DFT results

Task: estimate the DFT (r2SCAN) result for monoclinic Li₂Ti₃VN₆ in Pm.
Answer: modulus of rigidity 78 GPa and modulus of elasticity 198 GPa